Simulation summary

Task: estimate the DFT-PBEsol result for tetragonal CoFePt [I4mm].
Answer: density of states within about 0.2 eV of the Fermi level 1.125 states/eV per atom, mean Fermi velocity 2.967 10⁵ m/s, spin polarisation near the Fermi level -55.67 % and largest spin moment on one atom 2.766 μB

Q: What does DFT-HSE06 give for NiAs-type barium monoxide [P6_3/mmc]?
A: The lattice constant a is 3.781 Å, the lattice constant c is 6.592 Å, the density is 6.237 g/cm³, the mean distance to the nearest neighbour is 2.735 Å and the mean distance from O to its 6 nearest neighbours is 2.735 Å.
Experiment gives BaO (cubic, Fm-3m) a density of 5.992 g/cm³ (single crystal, 298 K).

Q: What does WC give for Pb2CdHgSn4Se8 [P2/m] (remark: doubtful: it includes the strain energy of another functional's geometry)?
A: The energy of formation is -0.5 eV/atom.

Task: estimate the DFT-PBEsol result for Si-site Al (6-fold site) in rhombohedral Ni3Si4 [R-3m] (1/16 substitution).
Answer: density of states within about 0.4 eV of the Fermi level 0.319 states/eV per atom

Q: What does DFT-HSE06 give for a neutral Ca vacancy (site 1 of 2) in hexagonal AsCa3P2 [P-62m] (36-atom cell, μi = μi(pure element)) (remark: doubtful: it includes the strain energy of another functional's geometry)?
A: The defect formation energy is 4.5 eV.

Q: What does TM give for a freestanding sheet of trigonal Ga2STe [P-3m1] (1L nanosheet) (remark: doubtful)?
A: The electron affinity is 3.7 eV.

Task: estimate the PBEsol+DMFT result for Ta substituting for W (site 2 of 2) in TiW2NbO8 [Pmm2] (1 in 4).
Answer: largest lasting moment of a d shell in the paramagnet 0.292 μB and largest instantaneous moment of a d shell 1.471 μB

Task: estimate the PET-MAD-S 1.6 (machine-learned potential) result for InGa4AlAs6 [P3].
Answer: bulk modulus 63 GPa

Q: What does DFT-PBEsol give for the (110) face of cubic MnRuVZn [F-43m] (4.2 Å slab) (remark: doubtful)?
A: The density of states within about 0.2 eV of the Fermi level is 0.778 states/eV per atom, the spin polarisation near the Fermi level is -35.58 % and the largest spin moment on one atom is 2.973 μB.

Task: estimate the DFT-HSE06 result for a neutral Pb-on-Zn antisite defect in monoclinic Pb3S5Zn2 [C2/m] (supercell of 30 atoms).
Answer: calculated widest gap near the Fermi level 1.824 eV and calculated gap between filled and empty levels 1.824 eV

Task: estimate the DFT-PBEsol result for the (110) face of tetragonal C5Hf4Zr [I4/mmm] (9.2 Å slab).
Answer: density of states within about 0.2 eV of the Fermi level 0.165 states/eV per atom

Q: What does DFT-r2SCAN give for the (110) face of tetragonal AlFe2Si [P4/mmm] (15.7 Å slab)?
A: The mean distance to the nearest neighbour is 2.364 Å, the distance between the film's outermost nuclei is 14.00 Å and the shortest distance between two atoms is 2.274 Å.

Q: What does evGW@r²SCAN give for monoclinic KSSe3SiY [P2_1]?
A: The calculated band gap is 4.3 eV.

Task: estimate the DFT-HSE06 result for neutral interstitial Sn in tetragonal Si9Sn [I-4] (Sn-rich case, periodic cell with 30 atoms) (remark: doubtful: it includes the strain energy of another functional's geometry).
Answer: defect formation energy 4.8 eV

Q: What does mBJ give for a neutral B interstitial in Mg3BN3 [P63/m] (28-atom cell)?
A: The net spin moment of the cell is 1 μB and the largest spin moment on one atom is 0.351 μB.

Task: estimate the DFT-r2SCAN result for Ni-site Fe in hexagonal Ni2SrZn3 [P6/mmm] (1/12 substitution).
Answer: lattice constant a 5.428 Å, lattice constant c 3.874 Å, mean distance from the doped site to its 6 nearest neighbours 2.537 Å and change in volume per atom 0.626 %

Q: What does DFT-r2SCAN give for the (010) face of orthorhombic Ni2P3V [Pmc2_1] (8.6 Å slab)?
A: The density of states within about 0.2 eV of the Fermi level is 0.478 states/eV per atom, the spin polarisation near the Fermi level is -4.85 % and the largest spin moment on one atom is 1.443 μB.

Q: What does DFT-PBEsol give for monoclinic Co5FeHf4Mn2 [C2/m]?
A: The energy of formation is -0.4 eV/atom.

Task: estimate the DFT-HSE06 result for W-site Cr in orthorhombic IrO4W [Cmmm] (1/4 substitution).
Answer: net spin moment of the cell 1.32 μB and largest spin moment on one atom 2.842 μB

Q: What does DFT-PBEsol give for the (110) surface of Ti2FePtSb2 [I-42d] (8.5 Å film)?
A: The calculated band gap is 0.2 eV.

Task: estimate the DFT-PBEsol result for a neutral Na vacancy in cubic AsF6NaRb2 [Fm-3m] (supercell of 40 atoms).
Answer: mean outward shift of the defect site's first shell of neighbours 0.092 Å and largest shift of a host atom 0.094 Å

Q: What does MACE-MPA-0 (machine-learned potential) give for Si-site B (next to 1 Ge, 2 Si and 1 Sn) in orthorhombic Ge3Si4Sn [Cmm2] (1/16 substitution)?
A: The substitution energy is 0.8 eV.

Q: What does DFT-PBEsol give for the (010) face of monoclinic CdMgSeTe [Cc] (17.6 Å slab)?
A: The ionization energy is 5.8 eV.

Task: estimate the HSE03 result for the (101) surface of IrRh4Al5 [P4/mmm] (11.7 Å film).
Answer: density of states within about 0.2 eV of the Fermi level 0.343 states/eV per atom

Q: What does PET-MAD-S 1.6 (machine-learned potential) give for a neutral Ir vacancy (site 2 of 3) in tetragonal Ca2Ga3Ir4Zn [P-4m2] (40-atom cell, μi = μi(pure element))?
A: The defect formation energy is 1.0 eV.

Task: estimate the DFT-HSE06 result for neutral interstitial Al in monoclinic Al8As7Sb [Cm] (48-atom cell, μi = μi(pure element)) (remark: doubtful: it includes the strain energy of another functional's geometry).
Answer: defect formation energy 3.5 eV

Task: estimate the DFT-HSE06 result for cubic FeMoV2 [Fm-3m] (remark: doubtful).
Answer: mean Fermi velocity 3.034 10⁵ m/s

Task: estimate the vdW-DF3-opt1 result for a (11-20)-oriented film of InNbS2 (film thickness ~8 Å).
Answer: density of states within about 0.2 eV of the Fermi level 0.474 states/eV per atom

Task: estimate the DFT-HSE06 result for orthorhombic CoMnO4 [Imma] (remark: doubtful).
Answer: calculated band gap 2.6 eV

Task: estimate the r²SCAN+rVV10 result for α-mercuric sulfide.
Answer: lattice constant a 4.161 Å and lattice constant c 9.541 Å
As measured, HgS (P3221) has a = 4.149, c = 9.495 Å (cinnabar, 298 K, X-ray diffraction).

Q: What does HISS give for the (010) face of monoclinic Cs2S4SrZn2 [C2/m] (8.1 Å slab)?
A: The electron affinity is 2.2 eV.

Task: estimate the PET-OMAD-S (machine-learned potential) result for rhombohedral Au3Pt2 [R-3m].
Answer: energy of formation 0.0 eV/atom